compound & symmetry & case & method & remark & CBM effective mass [m_e] & expt. \\
\hline
CsRbAgSb & P21/m & - & DFT-r2SCAN & doubtful & 0.44 & - \\
BaHfAsPO8 & Cm & +1.6% biaxial strain in the (100) plane & DFT-HSE06 & - & 0.64 & - \\
HgNa₂SiSe₃Te & Cm & - & rMS-RPBEl & - & 0.18 & - \\
carbon dioxide phase III & - & under 2 GPa pressure & DFT (LDA) & - & 1.44 & - \\
ordered Y₂Hf₁.₅Zr₁.₅O₉ & Cm & - & MS2 & doubtful & 0.93 & - \\
C6F6 & P21/c & - & DFT-r2SCAN & - & 0.70 & - \\
C₆H₂I₄ & P2₁/c & - & r2SCAN+D3(BJ) & - & 1.16 & - \\
C4H5N3O2 & P1 & at 2 GPa & PBEsol+D3(BJ) & doubtful & 2.77 & - \\
PbCaLi₂Cl₆ & R3 & -3% strain applied along the [0001] axis & DFT-HSE06 & - & 1.03 & - \\
CsGeTaS₅ & P1̄ & under biaxial strain of +1.2% in the (001) plane & DFT-PBEsol & doubtful & 0.52 & - \\
Ca3Y3As2PS3 & Cm & - & DFT-PBEsol & doubtful: the gap is so narrow that the bands may be inverted & 0.26 & - \\
Zn₆MgTe₇ & R3m & - & DFT-r2SCAN & - & 0.12 & - \\
C₈H₁₂N₄ & P1̄ & - & SCAN+rVV10 & - & 3.68 & - \\
KAu2P & I-42d & +1.5% biaxial strain in the (001) plane & DFT-r2SCAN & doubtful & 0.21 & - \\
GeSi7 & Cm & -1.6% biaxial strain in the (010) plane & DFT-r2SCAN & - & 0.28 & - \\
HgO & P3221 & +0.75% biaxial strain in the (10-10) plane & HSE06+D3 & - & 1.18 & - \\
CuScS₂ & R3̄m & - & DFT-r2SCAN & - & 0.75 & - \\
Al₄Ga₂P₅As & Cm & biaxially strained by +3% in the (001) plane, cell otherwise fixed & DFT-PBEsol & - & 0.36 & - \\
bromine & I4̄3m & - & HSE06+D3 & - & 0.78 & - \\
C₁₆H₁₀ZnN₄O₂ & P1̄ & under 2 GPa pressure & r2SCAN+D3(BJ) & doubtful & 6.38 & - \\
SiGeO4 & I-4 & - & DFT-HSE06 & - & 0.53 & - \\
NbLi₇O₆ & R3 & - & DFT-r2SCAN & - & 2.79 & - \\
mercury selenide & Pnma & - & r2SCAN+rVV10 & - & 0.27 & HgSe (zinc blende, F-43m): electron mass = 0.03 m_e \\
PAt₃ & R3̄ & under biaxial strain of +0.75% in the (0001) plane & HSE06+D3(BJ) & doubtful & 0.36 & - \\